Calculated properties

Calculations on SnO2 (tin oxide) [Pnma, No. 62] with r2SCAN yield an incompressibility of 78 GPa. In experiments on it, the bulk modulus is 417 GPa (PbCl2 type). With r2SCAN, we obtain for Zr5Al3C (zirconium aluminum carbide) [P63/mcm, No. 193] an incompressibility of 109 GPa.